- Ir3NbRu6Cu6 (space group P3m1, no. 156): LDA (remark: doubtful: it includes the strain energy of another functional's geometry) formation energy referenced to the P-3m1 phases of Cu3Ru3Ir2 and Cu3Ru3Nb2 26.93 meV/atom
- IrNbRu3Cu3 (space group P3m1, no. 156): vdW-DF-cx (remark: doubtful: it includes the strain energy of another functional's geometry) formation energy referenced to the P-3m1 phases of Cu3Ru3Ir2 and Cu3Ru3Nb2 10.40 meV/atom